{"formula": "InCo₄O₈", "sg": "F4̄3m", "case": "(001) surface plane, 12.2 Å thick film", "xc": "hybrid DFT (HSE06)", "remark": "doubtful: differences from other cells or methods may come from unequal k-meshes, smearings or other settings", "calculated band gap [eV]": 1.4}
{"formula": "Sc5Bi", "sg": "Cmmm", "xc": "DFT (r2SCAN)", "volume [Å³/atom]": 24}
{"formula": "Sc₂Se₃", "sg": "P2₁/m", "case": "(010) surface plane, 13.3 Å thick film", "xc": "hybrid DFT (HSE06)", "electron affinity [eV]": 4.2}
{"formula": "CoCl₃", "sg": "C2/m", "case": "2D form, 3-layer slab", "xc": "r2SCAN+rVV10", "cleavage energy [J/m2]": 0.3}
{"formula": "Na₅PO₄Te", "sg": "P4/nmm", "xc": "AM05", "calculated band gap [eV]": 2.8}
{"formula": "Zr6PtGe2", "sg": "P31m", "xc": "mBEEF", "density of states within about 0.4 eV of the Fermi level [states/eV per atom]": 0.974}
{"formula": "V₂Zn₃O₈", "sg": "R3̄m", "xc": "PBEsol+DMFT", "largest lasting moment of a d shell in the paramagnet [μB]": 0.000, "largest instantaneous moment of a d shell [μB]": 1.480}
{"formula": "Hf₄C₂AsTe", "sg": "P6̄m2", "case": "P_C defect, 1/8 substitution", "xc": "optPBE-vdW", "density of states within about 0.4 eV of the Fermi level [states/eV per atom]": 0.295}
{"formula": "Ga₃Mo₃B", "sg": "Imm2", "xc": "DFT (r2SCAN)", "mean distance from Ga to its 2 nearest neighbours [Å]": 2.307}
{"formula": "Zn₂HgTe₃", "sg": "C2", "xc": "DFT (r2SCAN)", "lattice constant a [Å]": 7.823, "lattice constant b [Å]": 4.277, "lattice constant c [Å]": 10.11}
{"formula": "LuCuIn", "sg": "P-62m", "xc": "AM05", "remark": "doubtful: it includes the strain energy of another functional's geometry", "energy of formation [eV/atom]": -0.4}
{"formula": "Rh₄Ir", "sg": "I4/m", "case": "(110) surface plane, 12.7 Å thick film", "xc": "hybrid DFT (HSE06)", "calculated band gap [eV]": 0.0}
{"formula": "Ga₄PdLa", "sg": "Cmcm", "xc": "BEEF-vdW", "density of states within about 0.4 eV of the Fermi level [states/eV per atom]": 0.352}
{"formula": "MnNaRb₂F₆", "sg": "I4/mmm", "xc": "DFT (LDA)", "largest spin moment on one atom [μB]": 3.811}
{"formula": "AlZnRhIr", "sg": "F4̄3m", "case": "(110) surface plane, 6.3 Å thick film", "xc": "optB88-vdW", "work function [eV]": 5.1}
{"formula": "PdSr₂Ba", "sg": "Cmcm", "case": "Hf_Sr defect, 1/12 substitution", "xc": "DFT (LDA)", "density of states within about 0.4 eV of the Fermi level [states/eV per atom]": 0.772}
{"formula": "FeMn₂As", "sg": "F4̄3m", "case": "(110) surface plane, 8.0 Å thick film", "xc": "PBEsol+DMFT", "largest lasting moment of a d shell in the paramagnet [μB]": 3.336, "largest instantaneous moment of a d shell [μB]": 3.533}
{"formula": "Sn₂Pd₄Ca₃", "sg": "C2/m", "case": "Si_Sn defect, 1/8 substitution", "xc": "PET-OMAD-S (machine-learned potential)", "substitution energy [eV]": 0.0}
{"formula": "Cu₄Nb₅Si₄", "sg": "I4/m", "case": "Pb_Si defect, 1/12 substitution", "xc": "BEEF-vdW", "density of states within about 0.4 eV of the Fermi level [states/eV per atom]": 0.356}
{"formula": "Tl₂CuAgCl₆", "sg": "I4/mmm", "case": "neutral Tl_Cl defect (site 2 of 2), 30-atom supercell, referenced to the pure elements", "xc": "r2SCAN+SOC", "remark": "doubtful: it includes the strain energy of another functional's geometry", "defect formation energy [eV]": 0.1}
{"formula": "Hg₃Cd₂STe₄", "sg": "Cm", "case": "(010) surface plane, 6.8 Å thick film", "xc": "optPBE-vdW", "remark": "doubtful: it includes the strain energy of another functional's geometry", "surface energy [J/m2]": 0.3}
{"formula": "Al3B5N5P3", "sg": "Cm", "case": "sheet, 2 layers", "xc": "HSE06+D3(BJ)", "remark": "doubtful: the cell may not be fully relaxed", "electron affinity [eV]": 3.9}
{"formula": "Na2CuAs", "sg": "Cmcm", "case": "neutral Na vacancy, 32-atom cell, from the pure elements", "xc": "DFT (r2SCAN)", "defect formation energy [eV]": 1.6}
{"formula": "Ga₅P₂Sb₃", "sg": "Imm2", "case": "(100) surface plane, 6.2 Å thick film", "xc": "DFT (r2SCAN)", "electron affinity [eV]": 4.7}